Crystal, Space group, System, Method, Remark, Result
"indium gallium oxide (amorphous, 3 In per 1 Ga)", -, "In atom (with a share of the trapped electrons; neighbours O at 2.04, 2.10 and 2.13 Å; nearest metal Ga at 2.50 Å; 3.95 Å from the defect) at interstitial H (charge -1; as a hydroxyl; nearest metals Ga at 2.5 Å, Ga at 2.5 Å, In at 2.5 Å, In at 2.6 Å and In at 2.7 Å)", r2SCAN ΔSCF, "not checked against measurements; a learned potential made the glass; metals trap two of the electrons, and in HSE06 such forms are almost never as stable as charge +1; without the cell's charged background, about 0.2 eV higher per unit of positive charge", core-level In 3d binding-energy shift (relative to its element's mean in the defect-free film) -0.31 eV
isolated Ir adatom at an Mn-alloyed B-type step edge on Ir(111) (Mn in alternate edge sites), -, -, r2SCAN+rVV10, "this method missed its lab check on barriers; the adatom is metastable, as it's lower once it enters or rearranges the surface; the added element's arrangement is assumed", "hopping barrier on the upper terrace 0.351 eV; hopping barrier along the step's foot 0.775 eV; barrier for descending the step by a hop, from its upper edge 1.094 eV; Ehrlich-Schwoebel barrier by a hop (descent saddle less terrace saddle) 0.468 eV; barrier for descending the step by exchange, from its upper edge 0.317 eV; Ehrlich-Schwoebel barrier by exchange (descent saddle less terrace saddle) -0.309 eV"
unsupported 3-cation-layer HfO2 (100) slab cleaved from the monoclinic P21/c phase, -, no adsorbates, r2SCAN+rVV10, not checked against measurements; it may have no barrier to the lower form; only metastable, surface energy (mean of both faces) 2.55 J/m2; energy relative to the bulk monoclinic (P21/c) phase 1442.7 meV per cation; energy above the lowest structure found for this film 365 meV per cation; magnitude of the difference between its faces' vacuum levels 1.14 eV
gaseous GeCl4(NH3), -, name: amminetetrachlorogermanium, ωB97X-D3(BJ), -, shortest Ge-Cl distance (center to ligand) 2.154 Å; longest Ge-Cl distance (center to ligand) 2.169 Å; Ge-N distance 2.218 Å; smallest Cl-Ge-Cl angle 97 degrees; largest Cl-Ge-Cl angle 118 degrees; smallest Cl-Ge-N angle 83 degrees
the gas-phase reaction Al(CH3)ClF → AlF + CH3Cl, -, -, optB88-vdW//PBE0-D3(BJ), not checked against measurements, reaction enthalpy at 298 K 264.5 kJ/mol
transition state 2 for aqueous-phase rupture of the Si–N bond by H₂O with H2SO4 assistance in a SiF3-N(SiH3)2 cluster representing silicon nitride, -, "3 further explicit waters, etchant at 1 mol/L, its parts already together, associative path; at this point: H transfer", B3LYP-D4/C-PCM, -, Si-N distance (bond to the leaving group) 1.808 Å; magnitude of the imaginary frequency 1022 cm-1
amorphous 1:4:1 indium-gallium-zinc oxide, -, "Ga atom (bonded to 4 O; 3.33 Å from the defect) at an O vacancy holding one H (charge -1; as H on metal; the missing O was bonded to 3 Ga; nearest metals Ga at 1.8 Å, Ga at 2.2 Å, Ga at 2.4 Å, Ga at 2.8 Å and Zn at 3.2 Å)", LAK on r2SCAN geometries, "such values missed their lab check; a learned potential made the glass; it may ionize in a larger cell; metals trap two of the electrons, and in HSE06 such forms are almost never as stable as charge +1", quadrupole coupling C_Q of ⁷¹Ga -24.0 MHz
BCl3 + H2O dissociation channel of the isolated BCl3(OH2) molecule, -, -, ωB97M-V//ωB97X-D3(BJ), not checked against measurements, bond dissociation energy at 0 K 0.24 eV
borophosphosilicate glass with three B and two P to 14 Si (modelled as Si28B6P4O75), -, "reaction P-O + H2 → P-H + H-O of one molecule with one P-O bond, at one 1.56 Å bond picked as typical, with the attacked P bonded to 4 O, and the leaving O to 1 P and 1 Si at an angle of 143° to the bond, at the transition state", r2SCAN+rVV10, the glass is a bond-switching model; other bonds change too; the highest of 2 saddles; the H passes by way of another atom; a higher saddle may lie on the way, imaginary wavenumber with the rest of the glass held still 907 cm-1; distance from the attacked P to the leaving O 1.54 Å; distance from the attacked P to the molecule's attacking H 2.08 Å; distance from the molecule's attacking H to the transferred H 1.27 Å; distance from the leaving O to the transferred H 2.70 Å
"PH3 on Si0.5Ge0.5(100)-(2×1):Cl, one Cl on every dimer atom", -, "molecular adsorption, coverage 0.82 nm⁻²", HSE06-D3//r2SCAN+rVV10, not checked against measurements; one random arrangement of the alloy, adsorption energy (negative if bound) -0.19 eV
silicon-I, -, "pair made of S at a substitutional site and C at a substitutional site, charge +1, C3v symmetry, local vibrational mode: the only one, 2-fold degenerate", DFT (r2SCAN), -, "share of the mode's kinetic energy (on the defect's C) 0.80; share of the mode's kinetic energy (on a Si 1.91 Å from the defect's C, the highest in share of 3 such) 0.07; share of the mode's kinetic energy (on a Si 1.91 Å from the defect's C, the 2nd highest in share of 3 such) 0.06; share of the mode's kinetic energy (on a Si 1.91 Å from the defect's C, the 3rd highest in share of 3 such) 0.06"
H-terminated Si(001)-(2×1) under +3.0% in-plane strain, -, "neutral As atom on Si's site, cell cross-section 2.51 nm² parallel to the surface", rev-vdW-DF2//r2SCAN+rVV10, r2SCAN+rVV10 missed its lab check, segregation energy from the ninth atomic layer to the top atomic layer (negative if favourable) 0.24 eV; segregation energy from the ninth atomic layer to the second atomic layer (negative if favourable) -0.06 eV; segregation energy from the ninth atomic layer to the third atomic layer (between the dimer rows) (negative if favourable) 0.10 eV; segregation energy from the ninth atomic layer to the third atomic layer (under a dimer row) (negative if favourable) -0.10 eV; segregation energy from the ninth atomic layer to the fourth atomic layer (between the dimer rows) (negative if favourable) 0.06 eV; segregation energy from the ninth atomic layer to the fourth atomic layer (under a dimer row) (negative if favourable) -0.03 eV
wurtzite GaN alloyed with Sb at 4.17% of the cation sites, -, "unstressed, disorder represented by a single Ga46Sb2N48 quasirandom cell", hybrid DFT (HSE06), this method missed its lab check, computed band gap (counting any defect levels) 1.58 eV
tetragonal Ni2B (dinickel boride), "I4/mcm, No. 140", "(101)-oriented single crystal, current in the (101) plane at 90° to [11-1], completely diffuse boundary scattering at the surfaces", r2SCAN + a Boltzmann size-effect model, not checked against measurements; its bulk resistivity comes from a calculation that missed its lab check, square-wire resistivity at 295 K (5 nm wide) 29.4 μΩ cm; square-wire resistivity at 295 K (10 nm wide) 18.9 μΩ cm; square-wire resistivity at 295 K (20 nm wide) 13.7 μΩ cm
amorphous 3:1:2 indium-gallium-zinc oxide, -, "O atom (of a hydroxyl; neighbours In at 2.17 Å (which has 6 O), In at 2.19 Å (5 O); H at 0.981 Å; 0.98 Å from the defect) at interstitial H (charge -1; as a hydroxyl; nearest metals In at 2.6 Å, In at 2.7 Å, In at 3.0 Å, In at 3.0 Å and In at 3.1 Å)", DFT (r2SCAN), "not checked against measurements; a learned potential made the glass; the structure isn't a minimum in HSE06; it may ionize in a larger cell; metals trap two of the electrons, and in HSE06 such forms are almost never as stable as charge +1; includes a lasting rearrangement of the glass; without the cell's charged background, about 0.2 eV higher per unit of positive charge; with the core hole its sign may differ", initial-state O 1s binding-energy shift (relative to its element's mean in the defect-free film) 0.47 eV; initial-state O 1s binding-energy shift (relative to the same atom without the defect) 0.31 eV
Cu_Ga defect near the interface between amorphous Al2O3 and the amorphous InGaZnO4 beneath it, -, "in the amorphous InGaZnO4, 1.9 Å away from interface 1", DFT (r2SCAN), one site in one model; the glass itself may hold the carrier; includes a wider rearrangement of the stack; its depth differs with its charge; the same calculation in HSE06 missed its lab check, transition level above valence band of amorphous InGaZnO4 (+2/0) 0.31 eV
an O vacancy near the interface of amorphous SiO2 on amorphous InGaZnO4 (model 2), -, "5.3 Å into the amorphous SiO2 from interface 2, total charge 0, reaction: Si-Si + H2 → Si-H + H-Si", RPBE, one path at one site in one model; may include a change elsewhere in the stack; not checked against measurements, energy of the initial state relative to the neutral site alone and H2 in the gas 0.08 eV; energy of the transition state relative to the neutral site alone and H2 in the gas 1.65 eV; energy of the final state relative to the neutral site alone and H2 in the gas -1.54 eV
isolated Cu adatom on Mo(110) whose top layer contains Pd at a fraction of 1/4, -, -, transition-state theory on r2SCAN+rVV10, not checked against measurements; the added element's arrangement is assumed, rate per path of hopping in the easiest direction (25 °C) 82000 s⁻¹; rate per path of hopping in the easiest direction (100 °C) 2.5e+06 s⁻¹; rate per path of hopping in the easiest direction (250 °C) 1.2e+08 s⁻¹; rate per path of hopping in the easiest direction (400 °C) 1.1e+09 s⁻¹
surface-hydroxylated (0001) α-Al2O3 (areal density of bridging OH = 15.3 nm⁻²), -, "F atom (bonded to W; accepting an H bond from O; one of 4 alike) of intact adsorbed WOF4, surface coverage 0.73 nm⁻²", HSE06 ΔSCF on r2SCAN+rVV10 geometries, "its lab check passed, but had no case like this; less sure, as electrons probably drifted into a level that the hole pulls down", "core-level F 1s binding energy (from the vacuum level of the adsorbate-free surface, calibrated to one measured line) 690.86 eV"
adsorbate-free β-Si3N4(0001), -, "C atom (bonded to H, 2 C and Ru; one of 8 alike) of intact adsorbed RuCp2, surface coverage 0.67 nm⁻²", HSE06 ΔSCF on r2SCAN+rVV10 geometries, "its lab check passed, but had no case like this; the surface is metastable, as it has a lower form; partly dissociated, with a bond stretched by over 18%", "core-level C 1s binding energy (from the vacuum level of the adsorbate-free surface, calibrated to one measured line) 291.52 eV"
pair of neutral Se and In atoms in vacuum, -, "lowest electronic state found, relative to the separated-atom limit", scalar-relativistic r2SCAN, not checked against measurements; the basis may hold a barely bound electron too tightly, interaction energy (0.4 Å apart) 4800.7 eV
the gas-phase dissociative ionization e⁻ + ZrCl4 → ZrCl3⁺ + Cl + 2 e⁻, -, -, ωB97M-V//ωB97X-D3(BJ), not checked against measurements, thermochemical threshold energy at 0 K 12.74 eV
clean Ru(0001) vs. SiOCH modelled as methylated a-SiO2 with 2.8 Si-CH3/nm² and 1.4 OH/nm², -, "initial uptake of tricarbonyl(1,3-cyclohexadiene)ruthenium after the inhibitor butanal (100 Pa; a full layer wherever it stays), at 10 Pa precursor", transition-state theory on optB88-vdW//r2SCAN+rVV10 (no better than guessing on published processes), "r2SCAN+rVV10 missed its lab check on sticking probabilities; first steps on ideal surfaces, not a film's selectivity; one patch of a glass that a learned potential made; the limits are for a further step that takes 1 s or no time; the slab may have a lower form; this approach missed its lab check on selectivity; uptake on Ru(0001) may be too high", lower limit of log10 of the uptake rate on Ru(0001) over that on SiOCH (150 °C) 0.1; lower limit of log10 of the uptake rate on Ru(0001) over that on SiOCH (250 °C) -0.2; lower limit of log10 of the uptake rate on Ru(0001) over that on SiOCH (350 °C) -0.4; upper limit of log10 of the uptake rate on Ru(0001) over that on SiOCH (150 °C) 1.7; upper limit of log10 of the uptake rate on Ru(0001) over that on SiOCH (250 °C) 1.7; upper limit of log10 of the uptake rate on Ru(0001) over that on SiOCH (350 °C) 1.0
intralayer Se interstitial in free-standing monolayer 1T-PtSe2, -, -, rev-vdW-DF2, a further charge may be stable, most stable charge with Fermi level in mid gap 0.00 e